Simulation summary

| formula | space group | case | theory | remark | ΔE_sub [eV] |
|---|---|---|---|---|---|
| D024 TiPt3 | P63/mmc, hexagonal | Lu at the Ti position (site 2 of 2), 1 in every 8 substituted | DFT-PBEsol | - | -0.68 |
| CsKNa2Te2 | C2/m | Hg substituting for Na, 1 in 8 | N12 | - | 1.35 |
| trigonal C3 Hf5 N3 Ti1 | P3m1, trigonal | B at the C position (site 1 of 3), 1 in every 9 substituted | DFT-PBEsol | - | 0.87 |
| orthorhombic Cu1 Ga3 La2 Zn4 | C222, orthorhombic | Ag at the Zn position (site 3 of 3), 1 in every 12 substituted | PET-OMat-S (machine-learned potential) | - | 0.33 |
| NaAuO2 | Cmcm | Mg substituting for Au, 1 in 8 | r2SCAN+rVV10 | - | -3.93 |
| cubic P1 Pd2 | Fm-3m, cubic | Cu at the Pd position, 1 in every 16 substituted | r2SCAN+SOC | - | 0.55 |
| cubic BaSi2 | - | Sr at the Ba position, 1 in every 16 substituted | BEEF-vdW | doubtful: it includes the strain energy of another functional's geometry | 0.07 |
| rock-salt InN | - | Cl at the N position, 1 in every 16 substituted | PET-MAD-S 1.6 (machine-learned potential) | - | 0.56 |
| triclinic Li4 O5 Te1 | P-1, triclinic | S at the O position (site 5 of 5), 1 in every 20 substituted | r2SCAN+rVV10 | - | 3.55 |
| Zr3AlN2 | P63/mmc | C substituting for N, 1 in 12 | DFT (LDA) | doubtful: it includes the strain energy of another functional's geometry | 2.37 |
| tetragonal Hf1 Ir3 Y2 | P4/mmm, tetragonal | Ag at the Ir position (12-fold site), 1 in every 27 substituted | DFT-HSE06 | - | 1.33 |
| monoclinic Hf2 Se8 Ti1 Zr1 | C2/m, monoclinic | vanadium at the Hf position, 1 in every 8 substituted | r2SCAN+D3(BJ) | - | 2.49 |